| formula | space group | case | functional | remark | result |
|---|---|---|---|---|---|
| BaIn₄Ga₃ | #123 | - | BEEF-vdW | - | average DOS within approximately ±0.4 eV of the Fermi level 0.349 states/eV per atom |
| RbMnP | #129 | neutral H interstitial, supercell of 24 atoms | HSE06 | doubtful: the result may owe much to the strain of another method's geometry | net magnetic moment of the simulation cell (spin only) 27.29 μB; maximum local spin moment 3.378 μB |
| Sb₃AsS₆ | - | neutral antisite As on the Sb sublattice (3-fold site) in a sheet, supercell of 40 atoms | HSE06 | - | calculated largest energy gap near the Fermi level 1.556 eV; calculated HOMO-LUMO gap 1.556 eV |
| Cu₈Zn₂GaGe | #2 | - | PBEsol | - | average DOS within approximately ±0.4 eV of the Fermi level 0.267 states/eV per atom; ΔH_mix relative to Cu₄ZnGa (C2/m) and Cu₄ZnGe (C2/m) 0.099 meV atom⁻¹ |
| CoNiPt₂ | #2 | - | SevenNet-l3i5 (machine-learned potential) | - | bulk modulus B 233 GPa |
| Ta₂MoN₃ | #26 | neutral N vacancy (next to 5 Ta), pure-element reservoirs, 24-atom supercell | PET-OMAD-S (machine-learned potential) | - | energy of formation 3.00 eV |
| Y₅SiSe₅(100) surface | #12 | 12.1 Å thick film | HSE12 | doubtful | E_vac − EF 3.18 eV |
| y-Y₂Si₂O₇ | - | Nb at the Si position (site 2 of 2), sublattice concentration 1/8 | DD-r2SCANH | doubtful | calculated largest energy gap near the Fermi level 4.225 eV |
| Sc4Rh2NiGa | R-3m | - | r²SCAN | - | heat of formation -0.80 eV per atom |
| monoclinic GeO₂(001) surface | - | 9.6 Å thick film | r²SCAN | - | E_vac − E_CBM 5.17 eV |
| ordered GaAs₀.₇₅Sb₀.₂₅ | #6 | - | MACE-MPA-0 (machine-learned potential) | - | atomic volume 25.2 Å³ per atom |
| LaAs₅ | #11 | neutral La vacancy, supercell size: 36 atoms, chemical potential limit: As-rich | PBEsol | - | energy of formation 1.61 eV |
| Ca3RhGa3Ge2 | P-62m | neutral Ga vacancy, 27-atom cell, from the pure elements | PET-OMAD-S (machine-learned potential) | - | energy of formation 1.92 eV |
| Cd₃SnSe₄(100) surface | #121 | 6.2 Å thick film | AM05 | - | E_vac − E_CBM 4.67 eV |
| Pb₂Sn₂SeTe₃(101̄0) surface | #166 | 3.8 Å thick film | PBEsol | doubtful | E_vac − EF 4.34 eV |
| BeSe8 | P1 | far pair | HSE06+D3(BJ) | - | calculated largest energy gap near the Fermi level 1.083 eV; calculated HOMO-LUMO gap 1.083 eV |